First-principles data

When the reaction MoO((CH3)3CN)* → MoO* + (CH3)3CN* on Mo(110) is calculated with r²SCAN+rVV10//rev-vdW-DF2 (remark: this method puts whole depositions too far uphill; a ligand is bound by another atom than usual), the reaction energy with each species adsorbed separately is 0.27 eV.
We ran r²SCAN on an In atom (bonded to 4 O; 3.10 Å from the defect) at an O vacancy (charge +2; the missing O was bonded to 3 In and 1 Ga; nearest metals In at 2.2 Å, Ga at 2.2 Å, In at 2.4 Å, In at 2.7 Å and Zn at 3.0 Å) in amorphous In-Ga-Zn oxide (In:Ga:Zn = 4:1:1) (remark: not checked against measurements; a learned potential made the glass; includes a lasting rearrangement of the glass; without the cell's charged background, about 0.2 eV higher per unit of positive charge; with the core hole its sign may differ) and found that its initial-state chemical shift of the In 1s binding energy from its mean in the defect-free film is 0.48 eV and its In 1s binding energy shift without final-state effects, relative to the same atom in the absence of the defect is 0.03 eV.
We ran RPBE//rev-vdW-DF2 on CHCHC* dissociation to CCHC* + H* on CH3C/Rh(111) with 4.0 CH3C species/nm² (in-plane cell area 1.01 nm²) and found that its forward barrier Ea,fwd, referenced to the adsorbed reactant is 0.66 eV, its activation barrier for the back reaction starting from separately adsorbed products is 0.54 eV and its ΔEa,app (covered − clean), with gas-phase reference states is 0.24 eV.
When CH3CH(CH3)NCHCNC(CH2)CH3(ads) on NiSi2(111) with Si termination is calculated with optB88-vdW//rev-vdW-DF2 (remark: the same calculation in rev-vdW-DF2 missed its lab check), the formation energy taking CH4(g), NH3(g) and H2(g) as reference states is 6.99 eV.
We ran PBEsol on r²SCAN+rVV10 geometries on perovskite (BaTiO3)_8 containing 7 substitutional Sn at Ti positions (one quasi-random cell, stress-free, space group Pm-3m, pseudocubic axes a ≤ b ≤ c) (remark: not checked against measurements) and found that its avg. Ba Born effective charge (BEC, aa component) is 2.78 e, its mean Born charge of barium in the b direction is 2.78 e, its mean cc component of the Born effective charge tensor of Ba is 2.78 e, its avg. Sn Born effective charge (BEC, aa component) is 4.55 e, its mean Born charge of tin in the b direction is 4.55 e and its mean cc component of the Born effective charge tensor of Sn is 4.55 e.
We ran r²SCAN+rVV10 on 6-atom gold cluster on the (111) surface of copper (energetically preferred 3D or upright adsorption geometry) and found that its minimum intra-cluster Au-Au bond length is 2.71 Å, its shortest bond length to surface Cu is 2.47 Å, its cluster net charge from Bader analysis is -1.17 e, its net Hirshfeld spin moment of the cluster is 0.0 μB and its adhesion energy from a single-point free-cluster reference at the supported geometry (positive if bound) is 10.14 eV.
When gaseous OsH (name: osmium monohydride) is calculated with CCSD(T)//ωB97X-D3(BJ) (remark: not checked against measurements; a ground state's spin is unsure; spin-contaminated), the electron affinity E(optimized neutral) − E(optimized anion) is 0.97 eV and the anion VDE is 0.97 eV.
When the band of the bend of SiH bonded to three Si (2 modes per cell) at the reacting site after the step SiH3* → SiH* + H2(g) (at two bonded surface atoms (Si-SiH3 and Si-H)) on otherwise hydrogen-covered silicon (110) face (in-plane cell area of 1.3 nm²) is calculated with GGA-PBEsol (remark: not checked against measurements; the product may have lower forms; rough, from few k-points), the IR band intensity per simulation cell (sum over both field directions parallel to the surface) is 310 km/mol.
When interstitial Cu in β-Ga2O3 (C2/m) is calculated with HSE, the nearest-neighbour Cu–O distance, charge state +3 is 1.83 Å, the nearest-neighbour Cu–O distance, charge state +2 is 1.78 Å and the nearest-neighbour Cu–O distance, charge state +1 is 1.80 Å.
When the gas-phase dissociative ionization e⁻ + Si(NHtBu)2 → Si(NHtBu) + NHtBu⁺ (rearranged) + 2 e⁻ is calculated with PBE0-D3(BJ)//ωB97X-D3(BJ) (remark: not checked against measurements), the thermodynamic energy threshold E_thr at 0 K is 8.75 eV.
We ran a mean-field microkinetic model on optB88-vdW//rev-vdW-DF2 (worse than guessing on published processes) on the CpNi(η³-C3H5)/SiH3N(CH3)2 thermal ALD process for NiSi on Ni/Si-terminated NiSi(111) (doses: 10 Pa for 2 s then 100 Pa for 10 s, with 5 s purges) (remark: this model missed its lab check; the model has no sink for the precursor's carbon, so any that stays limits growth; no growth of NiSi, with solid C favoured; that may be false, as this functional puts deposition too far uphill) and found that its net Ni loading per cycle at T = 100 °C is 0.00 atoms/nm², its net Si loading per cycle at T = 100 °C is 0.00 atoms/nm², its net Ni loading per cycle at T = 400 °C is 0.00 atoms/nm² and its net Si loading per cycle at T = 400 °C is 0.00 atoms/nm².
We ran GGA-PBEsol on non-ferroelectric orthorhombic HfO2 with Pbcn symmetry (in-plane cell vectors of the polar phase's (001) plane scaled by 0% biaxial strain, own orientation of lowest energy) (remark: not checked against measurements) and found that its shortest axis of the pseudocubic unit cell is 5.018 Å, its intermediate-length cell edge in the pseudocubic setting is 5.228 Å and its largest of the three pseudocubic cell lengths is 5.620 Å.
When interstitial Si in zinc-blende AlP (F-43m) is calculated with r²SCAN (remark: the spin is unsure; a lower state may be missing), the number of unpaired electrons in the +3 charge state is 1, the number of unpaired electrons in the +2 charge state is 0.0, the number of unpaired electrons in the +1 charge state is 1 and the number of unpaired electrons in the 0 charge state is 0.0.
We ran HSE06 on r²SCAN geometries on a Ga atom (bonded to 4 O; 3.47 Å from the defect) at interstitial H (charge +1; as a hydroxyl; nearest metals Ga at 2.4 Å, Zn at 2.5 Å, Zn at 2.6 Å, Zn at 3.1 Å and Ga at 3.2 Å) in amorphous In-Ga-Zn oxide (In:Ga:Zn = 5:1:3) (remark: such values missed their lab check; a learned potential made the glass; includes a lasting rearrangement of the glass) and found that its ⁷¹Ga NMR quadrupolar coupling parameter C_Q is 19.9 MHz.
We ran RPBE//rev-vdW-DF2 on CH3CHNCH3_ads on ruthenium (10-11) (remark: the same calculation in rev-vdW-DF2 missed its lab check) and found that its adsorption energy (negative values indicate binding) is -0.81 eV and its formation energy taking CH4(g), NH3(g) and H2(g) as reference states is 3.00 eV.
We ran ωB97M-V/SMD//B3LYP-D4 on the wet-etch reaction in which liquid water breaks the Ge-Ge bond of germanium modeled as a Ge(OH)3-GeH3 cluster (associative route in pure H₂O, 3 explicit waters in addition to the reactants) (remark: this method missed its lab check; ωB97M-V's barriers for Ge and SiGe are far above those from measured etch rates) and found that its gas-phase electronic component of the free-energy barrier at 25 °C is 126.5 kJ mol⁻¹, its continuum solvation contribution to ΔG‡ at 25 °C is -5.3 kJ mol⁻¹, its zero-point correction to the Gibbs free energy barrier at 25 °C is -9.2 kJ mol⁻¹, its thermal enthalpy component of the free energy barrier at 25 °C is -4.2 kJ mol⁻¹ and its −TΔS‡ at 25 °C is 52.6 kJ mol⁻¹.
When the reaction SiH2* → SiH* + H* (decomposition of an adsorbed fragment; the group's H moves to a surface Si atom that is two bonds from its site) bridging the two atoms of one dimer (Si and Si) on otherwise clean pseudomorphic Si0.5Ge0.5(001)-2×1 on Si (−2.0% in-plane strain) (A = 2.36 nm² per surface cell) is calculated with r²SCAN+rVV10 (remark: one random arrangement of the alloy), the R(H-Si) in the transition-state geometry, new bond is 1.72 Å, the TS bond length of the Si–H bond that is cleaved is 1.79 Å and the minimum possible magnitude of the imaginary frequency at the saddle point is 282 cm-1.
We ran r²SCAN+rVV10 on the reaction Si-C + HCl → Si-Cl + H-C of one molecule with one Si-C bond in Si32C16O48H32 model of organosilicate glass (SiCOH) in which one bridge in four is CH2 (one bond picked for low TS energy, initial length 1.87 Å, attacked Si coordination: 2 O + 2 C, leaving C coordination: 2 H + 2 Si (108°, 108°, 120° to the bond), values at the TS) (remark: the glass is a bond-switching model) and found that its Bader effective charge of the Si being attacked is 2.97 e, its Bader effective charge of the departing C atom is -0.82 e, its net atomic charge of the molecule's Cl from Bader analysis is -0.76 e and its net atomic charge of the transferred H from Bader analysis is -0.05 e.
When the gas-phase dissociative electron attachment e⁻ + SiCl2(NEt2) → SiCl(NEt2)⁻ + Cl is calculated with r²SCAN-D4//ωB97X-D3(BJ) (remark: not checked against measurements), the thermodynamic energy threshold E_thr at 0 K is 2.60 eV.
When the gas-phase dissociation B(SiMe3)Cl2 → B(SiMe3)Cl + Cl is calculated with ωB97M-V//ωB97X-D3(BJ) (remark: not checked against measurements), the D_0 is 5.17 eV.
We ran LDA on r²SCAN+rVV10 geometries on a free-standing ZrO2 slab (parent phase: polar orthorhombic Pca21, orientation: (101), cation layers: 8) (polar axis: c, adsorbates: none) (remark: not checked against measurements; it may have no barrier to the lower form; only metastable) and found that its vacuum level on the side the polarization points toward minus that on the opposite side is -1.53 eV.
We ran HSE06 (partly with r²SCAN force constants) + T-matrix and Boltzmann transport on Ta on In's site in zinc-blende InAs (F-43m) (charge +2, no free-carrier scattering, 1e20 defects/cm³) (remark: the same calculation in r2SCAN missed its lab check on dopants that give free carriers; the change in the bonds probably reaches beyond the atoms calculated; from a small supercell, whose images affect the defect strongly) and found that its ⟨τph-def⁻¹⟩ at 0.5 THz (mass difference only) is 0.020 ns⁻¹, its ⟨τph-def⁻¹⟩ at 1 THz (mass difference only) is 0.76 ns⁻¹, its ⟨τph-def⁻¹⟩ at 1.5 THz (mass difference only) is 17 ns⁻¹ and its ⟨τph-def⁻¹⟩ at 2 THz (mass difference only) is 8.2 ns⁻¹.
When gaseous BF(NH2)2 (name: diaminofluoroborane) is calculated with ωB97M-V//ωB97X-D3(BJ) (remark: not checked against measurements), the ionization energy (adiabatic) is 9.65 eV.
We ran LAK on r²SCAN geometries on an O atom (of a hydroxyl; neighbours In at 2.15 Å (which has 5 O), In at 2.19 Å (5 O); H at 0.982 Å; 0.98 Å from the defect) at interstitial H (charge -1; as a hydroxyl; nearest metals In at 2.7 Å, In at 2.7 Å, In at 2.7 Å, Ga at 2.8 Å and In at 3.2 Å) in amorphous In-Ga oxide (In:Ga = 3:1) (remark: such values missed their lab check; a learned potential made the glass; metals trap two of the electrons, and in HSE06 such forms are almost never as stable as charge +1; includes a lasting rearrangement of the glass) and found that its C_Q(¹⁷O) is -6.02 MHz and its asymmetry parameter of the nuclear quadrupole interaction is 0.23.
We ran r²SCAN+rVV10 on nitrogen-doped ZrO2, monoclinic P21/c polymorph, 3.12% anion-site substitution, 1.56% of O sites vacant as compensation (sharing the in-plane lattice of the polar phase's (001) film at 0% biaxial strain, in the orientation where its own energy is lowest, Zr32O61N2 computational cell) (remark: not checked against measurements) and found that its ⟨ε^S⟩, static relative permittivity is 19.7, its out-of-plane static dielectric constant (constant strain, long axis parallel to the film normal, twofold axis perpendicular to it) is 16.8, its average high-frequency dielectric constant ε∞ is 4.99, its minimum principal static dielectric constant (clamped, constant strain) is 16.5, its middle eigenvalue of the static dielectric tensor at fixed strain is 21.2 and its highest principal static relative permittivity at constant strain is 21.4.
When the gas-phase ion-pair formation e⁻ + GaCl2(OMe) → GaCl2⁻ + OCH3⁺ (rearranged) + e⁻ is calculated with r²SCAN-D4//ωB97X-D3(BJ) (remark: not checked against measurements), the thermodynamic energy threshold E_thr at 0 K is 7.90 eV.
When the reaction O-H* + Ru(EtCp)(dmpd) → O-Ru(EtCp)* + Hdmpd (Ru(EtCp)(dmpd) = (2,4-dimethylpentadienyl)(ethylcyclopentadienyl)ruthenium) on amorphous SiO2 with 4.1×10¹⁴ OH/cm² (A = 1.45 nm² per cell) is calculated with HSE06-D3(BJ)//r²SCAN+rVV10 (remark: not checked against measurements; one patch of a glass that a learned potential made; the slab has a lower form), the reaction energy with the products still adsorbed, referenced to the separated reactants is -0.90 eV, the overall reaction energy, separated reactants to separated products is 0.80 eV, the reaction energy including product desorption, relative to the separated reactants, with the surface annealed is 0.65 eV and the by-product desorption energy is 1.70 eV.
When a single oxygen vacancy flanked by 2 N that substitute for 2 O, near the interface of amorphous Al2O3 on amorphous InGaZn4O7 (d_int = 0.1 Å (in a-Al2O3, from interface #1)) is calculated with HSE (remark: one site in one model; a nearby site is lower; a lower state of another sort isn't counted; a lower structure may be missing; the defect moves or rebonds away from this site; includes a wider rearrangement of the stack; not checked against measurements), the passivation energy relative to N2 and O2 molecular reservoirs (negative = exothermic), EF at midgap of amorphous InGaZn4O7 is 6.18 eV.
We ran LAK on rhombohedral La2TeI2 (R-3m, No. 166) (geometry optimized at the r²SCAN level) (remark: without dispersion, so weakly bound layers or chains may lie too far apart) and found that its specific Sharvin conductance, (0001) plane is 0.0130 ×10¹⁵ S/m², its specific Sharvin conductance, (10-10) plane is 0.259 ×10¹⁵ S/m², its specific Sharvin conductance, (11-20) plane is 0.256 ×10¹⁵ S/m² and its specific Sharvin conductance, (10-11) plane is 0.257 ×10¹⁵ S/m².
When the reaction Hf(NMe2)4 → Hf(NMe2)3* + NMe2* (Hf(NMe2)4 = tetrakis(dimethylamido)hafnium) on bare WC(0001), ending in W (0.88 nm² cell, gas at 10 Pa) is calculated with transition-state theory on optB88-vdW//r²SCAN+rVV10 (remark: r2SCAN+rVV10 missed its lab check on sticking probabilities; crowded by its periodic images; with estimated vibrations), the log k (base 10, k in s⁻¹) for the surface reaction from the adsorbed state at 250 °C is 4.4.
When a surface Ir atom (bonded to 9 Ir, and to C and Co of the adsorbate; 0.2 Å above the adsorbate-free surface's top heavy atom; one of 2 alike) beside the adsorbed product of the step CoCp(CO)2 → Co(C5H5)(CO)* + CO* on bare Ir(111) (coverage 0.98 per nm²) is calculated with PBEsol ΔSCF on r²SCAN+rVV10 geometries (remark: its lab check passed, but had no case like this; the product may have lower forms), the Ir 4f7/2 XPS peak position on a Fermi-referenced binding-energy scale calibrated with one measured line is 60.44 eV and the Ir 4f7/2 core-level shift with respect to the substrate line is -0.37 eV.
We ran ωB97X-D3(BJ) on the first-order saddle point along the gas-phase silylation pathway from TiBr4 + SiH4 to Ti(SiH3)Br3 + HBr (on the singlet surface) and found that its imaginary frequency magnitude is 382 cm-1, its additional inter-reactant Ti–H bond distance is 2.16 Å, its Mayer bond order of the additional Ti–H bond between the two reactants is 0.12 and its sum of Hirshfeld atomic charges Σq over the fragment from reactant 1 is -0.05 e.